CsLiSnS2 in C2/m was studied in DFT-PBEsol, where its hole effective mass (harmonic mean over directions) equals 1.786 m0, its arithmetic mean of the Voigt and Reuss shear moduli equals 7.95 GPa, its Hill Young's modulus EH equals 20.37 GPa, its highest Γ-point phonon frequency of the simulation cell equals 425.0 cm^-1, its Hill-averaged Poisson ratio equals 0.282 and its longitudinal sound velocity vl (polycrystalline) equals 2.608 km/s.
Within mBEEF, Cl4KRbTl2 in P2/m (remark: doubtful) is found to have a hole effective mass (harmonic mean over directions) of 2.181 m0.
Within rev-vdW-DF2, BiSnSbTe4 in R3m (remark: doubtful: the gap is so narrow that the bands may be inverted) is found to have a hole effective mass (harmonic mean over directions) of 0.062 m0.
Within DFT (r2SCAN), Cu2CrAlO4 in C2/m (remark: doubtful) is found to have a hole effective mass (harmonic mean over directions) of 1.604 m0.